Calculated properties

HSE06 on r2SCAN geometries gives the perfect 0° (screw) dislocation in GaP (F-43m) (b = 1/2⟨110⟩, line direction ⟨110⟩, lowest-energy core found, periodic dislocation dipole, core separation 19 Å) (remark: not checked against measurements; a split core, whose energy depends on the cell; the lowest core is split in two, so its energy depends on the cell) a line energy (core and elastic parts) of 0.853 eV/Å.